| Crystal | Space group | Case | Method | Result |
|---|---|---|---|---|
| Pt9Mn2Hf | P4/mmm | substitutional Ag impurity at the Pt site (site 4 of 4), 2.78% Ag | DFT-r2SCAN | density of electronic states g(E) within roughly 0.4 eV on either side of the Fermi level 0.619 states/eV per atom; spin polarisation near the Fermi level 17.92 %; total spin magnetic moment of the cell 36.9 Bohr magnetons; maximum spin magnetic moment on a single atom 4.185 Bohr magnetons |
| Al9YCa2 | R-3m | neutral Ca on the Al site (site 2 of 3), 48-atom cell | DFT-HSE06 | density of electronic states g(E) within roughly 0.4 eV on either side of the Fermi level 0.350 states/eV per atom |
| A15 IrV3 | Pm-3n | substitutional Sb impurity at the Ir site, 1 in 8 | HLE17 | density of electronic states g(E) within roughly 0.4 eV on either side of the Fermi level 1.050 states/eV per atom |
| VMoNb2S8 | P-6m2 | substitutional Br impurity at the S site (site 2 of 4), 1 in 24 | TASK | density of electronic states g(E) within roughly 0.4 eV on either side of the Fermi level 0.342 states/eV per atom; spin polarisation near the Fermi level -25.22 %; total spin magnetic moment of the cell 8.025 Bohr magnetons; maximum spin magnetic moment on a single atom 1.301 Bohr magnetons |